DFT results

compound & symmetry & case & theory & remark & result \\
\hline
interstitial O in a stack of monoclinic HfO2(010) between Mo(110) electrodes & - & 3.5 Å from the electrode's outer plane at interface 1, in the monoclinic HfO2, 9.4×10¹³ per cm² & r²SCAN & one site in one model; the defect moves or rebonds away from this site; only one void was searched; not checked against measurements & E$_{form}$ (E$_{F}$ = electrode Fermi level, μ referenced to molecular O$_{2}$) -4.69 eV \\
hexagonal La2O3 & P-3m1 & Si on La's site next to interstitial H, charge +1, spin 1/2, about C1 symmetry, nucleus: La with 7 O at 2.34 to 2.75 Å, 6.74 Å from the atom with the most spin & HSE & this charge is never the stable one; probably depends on the cell's size & local spin population from Voronoi analysis 0.005 electrons; atomic d spin population ρ$_{d}$ (PAW sphere) 0.002 electrons; f-projected spin magnetization within the atom's PAW sphere 0.002 electrons \\